* CaPbHf2O6 (Imm2): r2SCAN+rVV10 energy of formation -3.2 eV/atom
* YZrCu2In2 (P-6m2): GGA-PBEsol energy of formation -0.3 eV/atom
* Ti2PtPdCu2Al2 (P-4m2): WC (remark: doubtful: it includes the strain energy of another functional's geometry) energy of formation -0.6 eV/atom
* Mg2SnPbPAs3 (P1): HSE06 energy of formation -0.3 eV/atom
* ordered W0.5Mo0.5Ru (Cmmm): HSE06 (remark: doubtful: it includes the strain energy of another functional's geometry) energy of formation 0.1 eV/atom
* HfCu (Pmma): GGA-PBEsol energy of formation -0.1 eV/atom
* Hf2TaC2N (I4mm): AM05 (remark: doubtful: it includes the strain energy of another functional's geometry) energy of formation -1.2 eV/atom
* Mg2CdZnSe3S (Cm): GGA-PBEsol energy of formation -0.9 eV/atom
* BaZn2AgGa (I4mm): OFR2 energy of formation -0.3 eV/atom
* Fr2RbBiH2F4 (I4/mmm): r²SCAN energy of formation -1.8 eV/atom
* Rb2PtP2 (Cmcm): SCAN+rVV10 energy of formation -0.7 eV/atom
* SnGeBi2Te5 (R3m): optB86b-vdW energy of formation -0.2 eV/atom
* W4Rh (I4/m): PET-OMAD-S (machine-learned potential) energy of formation 0.1 eV/atom
* MnFe2Ni3 (P4/mmm): LDA (remark: doubtful: it includes the strain energy of another functional's geometry) energy of formation 0.2 eV/atom
* RbLiMg3O4 (Cm): LDA (remark: doubtful: it includes the strain energy of another functional's geometry) energy of formation -2.6 eV/atom
* NiAg3 (Pm-3m): GGA-PBEsol energy of formation 0.2 eV/atom
* MgHfRuPt (F-43m): BEEF-vdW energy of formation -0.8 eV/atom
* K6H4IBr (C2/m): r²SCAN energy of formation -0.8 eV/atom
* Ti2TaSn (Cmcm): MACE-MPA-0 (machine-learned potential) energy of formation -0.3 eV/atom
* MgCuInSn (P3m1): GGA-PBEsol energy of formation -0.1 eV/atom
* Lu2AsPO8 (I-4m2): r²SCAN energy of formation -3.0 eV/atom
* Cr2In (I4/mmm): PET-OMat-S (machine-learned potential) energy of formation 0.3 eV/atom
* ZrAuCuIn (F-43m): LDA+SOC energy of formation -0.4 eV/atom
* NaPSe3 (C2/m): SCAN (remark: doubtful: it includes the strain energy of another functional's geometry) energy of formation -0.5 eV/atom
* MgAg2GeS4 (I-4): LAK (remark: doubtful: it includes the strain energy of another functional's geometry) energy of formation -0.7 eV/atom
* K2AlH5 (P4/mmm): RPA@r2SCAN energy of formation -0.3 eV/atom
* SrCuGe (P-6m2): LDA energy of formation -0.4 eV/atom
* LiNO3 (R32): r²SCAN energy of formation -1.0 eV/atom; vs expt.: LiNO3 (R-3c): formation enthalpy = -115.47 kcal/mol (298 K)
* Ti3Mo3Sb2 (R32): HSE06 energy of formation -0.4 eV/atom
* MgCdCo2O4 (R3m): HSE06 (remark: not the ground state; doubtful: it includes the strain energy of another functional's geometry) energy of formation -1.7 eV/atom
* Y3In3ZrTe8 (R-3m): r2SCAN+SOC (remark: doubtful: it includes the strain energy of another functional's geometry) energy of formation -1.1 eV/atom
* Sc2IrCo (Fm-3m): GGA-PBEsol energy of formation -0.7 eV/atom